Calculated properties

At the rev-vdW-DF2 level, Sn-site Mg in free-standing 1T-SnSe2 single layer (remark: one charge is never the lowest in HSE06 (negative U); such values missed their lab check) shows an E(0/1−) - E_VBM of 0.95 eV, an E_CBM - E(0/1−) of -0.24 eV, a charge-state transition energy E(0/-1) on the absolute vacuum scale of -5.22 eV, an E(1−/2−) - E_VBM of 1.01 eV, an E_CBM - E(1−/2−) of -0.30 eV and a charge-state transition energy E(-1/-2) on the absolute vacuum scale of -5.16 eV.

At the r2SCAN+rVV10 + SOC level, substitutional Cr–S vacancy complex, with Cr at the Mo site, in freestanding monolayer 2H-MoS2 (remark: such values missed their lab check) shows an E(1+/0) - E_VBM of -0.10 eV, an E_CBM - E(1+/0) of 1.83 eV, a charge-state transition energy E(+1/0) on the absolute vacuum scale of -6.22 eV, an E(0/1−) - E_VBM of 1.02 eV, an E_CBM - E(0/1−) of 0.71 eV and a charge-state transition energy E(0/-1) on the absolute vacuum scale of -5.11 eV.

At the HSE06 level, Se_Mo point defect in suspended monolayer 2H-MoSe2 (remark: such values missed their lab check) shows an E(1+/0) - E_VBM of 0.22 eV, an E_CBM - E(1+/0) of 1.76 eV, a charge-state transition energy E(+1/0) on the absolute vacuum scale of -5.50 eV, an E(0/1−) - E_VBM of 1.23 eV, an E_CBM - E(0/1−) of 0.75 eV and a charge-state transition energy E(0/-1) on the absolute vacuum scale of -4.50 eV.

According to HSE06, phosphorus replacing oxygen in zinc oxide (remark: the host's gap may be too narrow; not checked against measurements) has an E(0/1−) - E_VBM of 1.74 eV and an E_CBM - E(0/1−) of 0.81 eV. Experiment gives ZnO (P63mc) a defect level above the valence band of 127 meV (for P, acceptor, photoluminescence) and a defect level above the valence band of 130 meV (for P, acceptor, P on O site).